DFT results

Ga5 Zr4 (space group I4/mmm, tetragonal) was studied in DFT (r2SCAN), where its ρ_calc equals 6.99 g cm⁻³, its decomposition energy ΔEd (compound minus competing phases) equals 159 meV per atom, its cohesive energy per atom equals 4.65 eV atom⁻¹ and its Fermi-level density of states equals 0.53 per eV per atom.